Simulation summary

Within optB88-vdW, the Sn$_{\mathrm{As}}$ defect in Cu$_2$BaPAs in I4mm (1/5 substitution) (remark: doubtful: it includes the strain energy of another functional's geometry) is found to have a substitutional energy of 0.7 eV.
The Bi$_{\mathrm{Te}}$ defect in ZnCd$_3$Se$_3$Te in P3m1 (1/4 substitution) was studied in PBEsol (remark: doubtful: the moment doesn't fit the electron count, so bands are partly filled on this k-mesh), where its total spin moment per cell equals 0.557 μ_B and its maximum local spin moment equals 0.145 μ_B.
Within PBE, WTa$_2$(110) in P4/mmm (6.9 Å thick film) is found to have a vacuum work function of 4.7 eV.
The V$_{\mathrm{Hf}}^{0}$ defect (site 3 of 3) in NbTaHf$_2$C$_4$ in C2/m (periodic cell with 32 atoms) was studied in PBE (remark: doubtful: it relaxed to a cell whose proportions differ from the given one's by over 8%), where its electronic DOS in a window of about ±0.4 eV centered on the Fermi energy equals 0.235 states/eV per atom.
The (010) surface of TiIrO4 in Cmmm (9.7 Å film) was studied in RPBE, where its vacuum work function equals 5.7 eV.
Ga$_3$AsSb$_2$(100) in I$\bar{4}$m2 (4.2 Å thick film) was studied in PBEsol, where its CBM depth below vacuum equals 4.1 eV.
Experimentally, bulk TiO2 (phase not stated) has a band gap of 3.0 eV (bulk). baddeleyite titanium(IV) oxide(001) (4.9 Å thick film) was studied in HSE06, where its calculated energy gap equals 4.3 eV.
Cd$_4$MgSe$_3$Te$_2$ in Cm was studied in PBEsol, where its calculated largest E$_g$ near the Fermi energy equals 0.667 eV and its calculated HOMO-LUMO energy gap ΔE$_{HL}$ equals 0.667 eV.
A free-standing 2D crystal of Bi$_2$Te$_2$Se in R$\bar{3}$m (3-layer) was studied in PBE+D4, where its CBM depth below vacuum equals 4.6 eV.
B substituting for C in CsCNS in Pnma (1 in 8) was studied in HSE06, where its calculated largest E$_g$ near the Fermi energy equals 3.725 eV, its calculated HOMO-LUMO energy gap ΔE$_{HL}$ equals 1.681 eV, its total spin moment per cell equals 1 μ_B and its maximum local spin moment equals 0.449 μ_B.
The V$_{\mathrm{In}}^{0}$ defect in CuAu-ordered GaInP$_2$ in P$\bar{4}$m2 (32-atom supercell, elemental reference states) was studied in PBEsol, where its defect formation enthalpy ΔH$_f$ equals 3.9 eV.
ZnAl$_3$(111) in Pm$\bar{3}$m (9.3 Å thick film) was studied in LDA (remark: doubtful), where its electronic DOS in a window of about ±0.2 eV centered on the Fermi energy equals 0.395 states/eV per atom.
Within LDA, a free-standing 2D crystal of ZnMgCl$_4$ in P2/m (2-layer) is found to have a calculated energy gap of 4.2 eV.
A (0001) slab of Lu (lutecium) in P6$_3$/mmc (8.2 Å thick film) was studied in MS2 (remark: doubtful: it includes the strain energy of another functional's geometry), where its γ$_{surf}$ equals 1.3 J m⁻².
A neutral S vacancy (site 3 of 4) in WMo3S4Se4 in Cm (24-atom cell, from the pure elements) was studied in optB88-vdW (remark: doubtful: it includes the strain energy of another functional's geometry), where its defect formation enthalpy ΔH$_f$ equals 3.1 eV.
Mn$_3$Cd$_2$O$_8$ in P6$_3$mc was studied in MACE-MPA-0 (machine-learned potential), where its shear modulus (VRH average) equals 35.16 GPa, its polycrystalline Young's modulus (Hill) equals 96.49 GPa, its elastic constant C$_{11}$ equals 210.9 GPa, its elastic constant C$_{12}$ equals 98.14 GPa, its elastic constant C$_{13}$ equals 92.44 GPa and its elastic constant C$_{33}$ equals 156.6 GPa.